adsorbed H atom on the Ir(111) surface, 9 H* per cell, areal density 15.5 nm⁻², weakest-binding H at its minimum-energy site, other H* staying adsorbed; rev-vdW-DF2; vibrational frequency of H in the fixed host (lowest of three modes): 459 cm⁻¹; vibrational frequency of H in the fixed host (middle of three modes): 563 cm⁻¹; vibrational frequency of H in the fixed host (highest of three modes): 2126 cm⁻¹